Within PBEsol on rescaled r2SCAN geometries, an extra C atom in amorphous W36Si14N50 (mean over cells, without zero-point energy) (remark: not checked against measurements; a cell of the glass isn't fully settled; the settled glass's own saddles weren't calculated, which makes the barrier unsure; the glass itself settled at a saddle, which makes this unsure; leaves out a cell with no converged saddle; for H in metallic glasses such barriers are mostly above the measured ones; a learned potential made the glass) is found to have a permeation activation energy per atom relative to diamond of 3.12 eV.
Within PBEsol on rescaled r2SCAN geometries, an additional B atom in a-WSi2 (single cell, highest saddle of the easiest percolating path, neighbours Si 1.96, W 2.08, W 2.13, W 2.18 Å, no ZPE) (remark: not checked against measurements; for H in metallic glasses such barriers are mostly above the measured ones; a learned potential made the glass) is found to have a permeation activation energy per atom, from α-rhombohedral B of 2.08 eV.
Within RPBE on rescaled r2SCAN geometries, an additional O atom in a-Ru80P20 (in one cell, at the highest saddle of the easiest endless path, with nearby atoms Ru 1.99, Ru 2.02, Ru 2.03, Ru 2.20, Ru 2.32 Å away, without zero-point energy) (remark: not checked against measurements; for H in metallic glasses such barriers are mostly above the measured ones; a learned potential made the glass) is found to have an overall activation barrier per atom for permeation from triplet O2 in the gas phase of 1.09 eV and a diffusion activation energy of 1.16 eV.
Within RPBE on rescaled r2SCAN geometries, an additional Ar atom in a-TiN (in one cell, at the highest saddle of the easiest endless path, with nearby atoms N 2.36, N 2.37, Ti 2.37, Ti 2.39, Ti 2.48, N 2.55, N 2.60, Ti 2.72 Å away, without zero-point energy) (remark: not checked against measurements; for H in metallic glasses such barriers are mostly above the measured ones; a learned potential made the glass) is found to have a permeation activation energy per atom relative to Ar gas of 7.67 eV.
an additional O atom in a-Ru46W28N26 (averaged over supercells, no ZPE correction) was studied in r²SCAN (remark: not checked against measurements; leaves out a cell with no converged saddle; for H in metallic glasses such barriers are mostly above the measured ones; a learned potential made the glass), where its overall activation barrier per atom for permeation from triplet O2 in the gas phase equals -0.18 eV.
Within RPBE on rescaled r2SCAN geometries, an extra O atom in amorphous Ni50Zr50 (in one cell, at the highest saddle of the easiest endless path, with nearby atoms Ni 1.92, Zr 2.05, Zr 2.09, Zr 2.45 Å away, without zero-point energy) (remark: not checked against measurements; for H in metallic glasses such barriers are mostly above the measured ones; a learned potential made the glass) is found to have an overall activation barrier per atom for permeation from triplet O2 in the gas phase of -2.96 eV and a diffusion activation energy of 1.50 eV.
an additional C atom in a-Al60Ti40 (in one cell, at the highest saddle of the easiest endless path, with nearby atoms Ti 1.97, Ti 1.97, Ti 2.00, Al 2.07 Å away, without zero-point energy) was studied in r²SCAN (remark: not checked against measurements; for H in metallic glasses such barriers are mostly above the measured ones; a learned potential made the glass), where its permeation activation energy per atom relative to diamond equals 0.88 eV and its diffusion activation energy equals 2.21 eV.
an additional Cl atom in a-Ta50C25N25 (in one cell, at the highest saddle of the easiest endless path, with nearby atoms Ta 2.44, Ta 2.48, C 2.49, Ta 2.51, Ta 2.62, N 2.70, C 2.76, N 2.77, C 2.79, Ta 2.83, Ta 3.00 Å away, without zero-point energy) was studied in PBEsol on rescaled r2SCAN geometries (remark: not checked against measurements; for H in metallic glasses such barriers are mostly above the measured ones; a learned potential made the glass), where its per-atom activation energy of the permeation coefficient with Cl2 gas as the reference state equals 3.81 eV.
an additional N atom in a-W64B20N16 (averaged over supercells, no ZPE correction) was studied in r²SCAN (remark: not checked against measurements; a cell of the glass isn't fully settled; the settled glass's own saddles weren't calculated, which makes the barrier unsure; exchange with the host's own atoms wasn't searched, and may be easier; for H in metallic glasses such barriers are mostly above the measured ones; a learned potential made the glass), where its per-atom activation energy of the permeation coefficient with N2 gas as the reference state equals 1.32 eV.
Within PBEsol on rescaled r2SCAN geometries, an additional C atom in a-W2C (in one cell, at the highest saddle of the easiest endless path, with nearby atoms W 1.91, W 1.92, W 2.10, W 2.40 Å away, without zero-point energy) (remark: not checked against measurements; exchange with the host's own atoms wasn't searched, and may be easier; for H in metallic glasses such barriers are mostly above the measured ones; a learned potential made the glass) is found to have a permeation activation energy per atom relative to diamond of 2.43 eV and a diffusion activation energy of 2.66 eV.
Within r²SCAN, an extra He atom in amorphous Ti35Si22N43 (in one cell, at the highest saddle of the easiest endless path, with nearby atoms Si 1.95, N 1.97, N 1.99, Si 2.09, N 2.25, Ti 2.34, Ti 2.93 Å away, without zero-point energy) (remark: not checked against measurements; for H in metallic glasses such barriers are mostly above the measured ones; a learned potential made the glass) is found to have a permeation activation energy per atom relative to He gas of 2.81 eV and a diffusion activation energy of 2.28 eV.
Within r²SCAN, an additional N atom in a-W2C (in one cell, at the highest saddle of the easiest endless path, with nearby atoms W 1.88, W 1.96, W 2.15, W 2.16 Å away, without zero-point energy) (remark: not checked against measurements; the chain of hops may not join up in DFT; for H in metallic glasses such barriers are mostly above the measured ones; a learned potential made the glass) is found to have a per-atom activation energy of the permeation coefficient with N2 gas as the reference state of 1.40 eV.